DFT results

Formula	System	Method	Remark	Centroid of the Ta d resonance in the conduction band with respect to the VBM [eV]	Onset of the Ta d band within the conduction band, measured from the valence band top [eV]	top of the Ta d states in the conduction band, measured from the valence band maximum [eV]	Occupancy of the Ta d level in the conduction band [%]	Ta character of the Ta d level in the conduction band [%]
cubic SrTiO3 (Pm-3m) containing 2.1×10²¹ cm⁻³ substitutional Ta on Ti sites (12.5% site fraction)	periodic dopants in the neutral charge state, lattice vectors of the r2SCAN-relaxed undoped host, spin-orbit effects omitted	LAK on r2SCAN geometries	not checked against measurements; forms that distort the whole host were lower	5.56	5.21	5.95	0.0	58
hexagonal ZnO (P63mc) with Ta substituting for 6.25% of the Zn atoms (2.6×10²¹ cm⁻³)	neutral dopants repeated periodically, r2SCAN lattice constants of the undoped host, site symmetry 1, SOC neglected	TASK on r2SCAN geometries	not checked against measurements; the host is distorted throughout the cell; another form is close in energy, and other methods may prefer it; its carriers are neither clearly free nor bound	4.89	4.00	5.99	0.0	55